First-principles data

Crystal	Space group	Method	Result
Cu5InSi	P4/mmm, tetragonal	r²SCAN	interband imaginary permittivity ε″ at 0.5 eV 48; interband imaginary permittivity ε″ at 0.75 eV 26; interband imaginary permittivity ε″ at 1 eV 12; interband imaginary permittivity ε″ at 1.25 eV 9.8; interband imaginary permittivity ε″ at 1.5 eV 7.9; interband imaginary permittivity ε″ at 2 eV 7.2
NbW3S8	Pmm2	r2SCAN+rVV10	interband imaginary permittivity ε″ at 3 eV 12; interband imaginary permittivity ε″ at 5 eV 12
Al3Ga8Y3	Immm, orthorhombic	r²SCAN	interband imaginary permittivity ε″ at 0.5 eV 110; interband imaginary permittivity ε″ at 0.75 eV 77; interband imaginary permittivity ε″ at 1 eV 63; interband imaginary permittivity ε″ at 1.25 eV 50; interband imaginary permittivity ε″ at 1.5 eV 41; interband imaginary permittivity ε″ at 2 eV 30
CaGa2PtRh	I-4m2, tetragonal	r²SCAN	interband imaginary permittivity ε″ at 0.5 eV 55; interband imaginary permittivity ε″ at 0.75 eV 29; interband imaginary permittivity ε″ at 1 eV 19; interband imaginary permittivity ε″ at 1.25 eV 23; interband imaginary permittivity ε″ at 1.5 eV 23; interband imaginary permittivity ε″ at 2 eV 19
RuB2	Pmmn	r²SCAN	interband imaginary permittivity ε″ at 3 eV 9.1; interband imaginary permittivity ε″ at 5 eV 15
AuBiCSc4	Cmcm, orthorhombic	r²SCAN	interband imaginary permittivity ε″ at 3 eV 13; interband imaginary permittivity ε″ at 5 eV 8.2
Ag2BaGa5	Immm, orthorhombic	r²SCAN	interband imaginary permittivity ε″ at 3 eV 11; interband imaginary permittivity ε″ at 5 eV 4.7
Al3Mo4	I4/mmm, tetragonal	r²SCAN	interband imaginary permittivity ε″ at 3 eV 26; interband imaginary permittivity ε″ at 5 eV 14
Ta3Ru5B2	P4/mbm	r²SCAN	interband imaginary permittivity ε″ at 3 eV 32; interband imaginary permittivity ε″ at 5 eV 17
Al12CaPt6	R-3m, rhombohedral	r²SCAN	interband imaginary permittivity ε″ at 3 eV 20; interband imaginary permittivity ε″ at 5 eV 7.2
CrFe7	Fm-3m, cubic	r²SCAN	interband imaginary permittivity ε″ at 0.5 eV 94; interband imaginary permittivity ε″ at 0.75 eV 100; interband imaginary permittivity ε″ at 1 eV 79; interband imaginary permittivity ε″ at 1.25 eV 33; interband imaginary permittivity ε″ at 1.5 eV 24; interband imaginary permittivity ε″ at 2 eV 21
C2SSnZr4	P-6m2, hexagonal	r²SCAN	interband imaginary permittivity ε″ at 3 eV 12; interband imaginary permittivity ε″ at 5 eV 9.9